First-principles data

When NaCa2BiCl8 [#10] is calculated with r2SCAN+rVV10, the splitting of the top two valence bands is 0.17 eV. We ran r2SCAN+rVV10 on KMgSb [#129] and found that its splitting of the top two valence bands is 0.00 eV. When K5BaNbP4 [#9] is calculated with r2SCAN+rVV10, the splitting of the top two valence bands is 0.00 eV. We ran r2SCAN+rVV10 on TlSrTaS4 [#11] and found that its splitting of the top two valence bands is 0.03 eV. We ran r²SCAN on OsSbAs [Pmn21] and found that its splitting of the top two valence bands is 0.00 eV. When CH5N5O [#43] is calculated with r2SCAN+rVV10, the splitting of the top two valence bands is 0.00 eV. We ran r²SCAN on CsH2ClF8 [#2] and found that its splitting of the top two valence bands is 1.37 eV. We ran r2SCAN+rVV10 on ordered Hg0.5Cd0.5Te [#62] and found that its splitting of the top two valence bands is 0.11 eV. When BaIn2Te4 [#66] is calculated with r2SCAN+rVV10, the splitting of the top two valence bands is 0.00 eV. We ran r2SCAN+rVV10 on OsO4 [#15] and found that its splitting of the top two valence bands is 0.00 eV. We ran r²SCAN on K4Sr(CN2)3 [#229] and found that its splitting of the top two valence bands is 0.00 eV. When Li10AuN3 [#187] is calculated with r²SCAN, the splitting of the top two valence bands is 0.15 eV. We ran r2SCAN+rVV10 on C16H9ClO4 [#2] and found that its splitting of the top two valence bands is 0.09 eV. When RbKNiH6 [P3m1] is calculated with r2SCAN+rVV10, the splitting of the top two valence bands is 0.25 eV. We ran r2SCAN+rVV10 on NbOI2Cl [C2] and found that its splitting of the top two valence bands is 0.05 eV. We ran r²SCAN on LiSrTa2O6(OH) [#40] and found that its splitting of the top two valence bands is 0.01 eV.